F_O defect in amorphous InGaZnO4 with a low mass density of 5.53 g cm⁻³, charge -1, as a fluoride ion, with two electrons trapped near it, with F bonded to Zn at 1.89 Å, In at 2.19 Å by r2SCAN (remark: a learned potential made the glass; the ion has left its site, so it's more like an interstitial near a neutral vacancy) => highest harmonic wavenumber of the defect's atoms, with the host held 414 cm-1, Bader charge of that F -0.77 e